Calculated properties

compound  space group  functional  wavelength at the reflectance minimum [nm]  reflectance at the dip minimum [%]
La₆Mg₂₃P  No. 225  r²SCAN  460  56
Sc₂Ir₃Ge  No. 166  r²SCAN  600  55
AgPt₂Se₄  No. 227  r²SCAN  560  38
Zr₂SbSe₂  No. 166  r2SCAN+rVV10  400  30
BaPtSb  No. 109  r2SCAN+rVV10  430  29
Sc₈CSe₃S₃  No. 166  r²SCAN  460  20
Y₃Ru₂Rh  No. 65  r²SCAN  440  36
MgNiIn  Pnma  r²SCAN  420  42
HfTiMnRu  No. 216  r²SCAN  610  50
MgAu6Zn8  R-3  r²SCAN  500  58
MgAgZn₂  No. 119  r²SCAN  490  74
Ta₄GeC₂Sb  No. 187  r²SCAN  490  46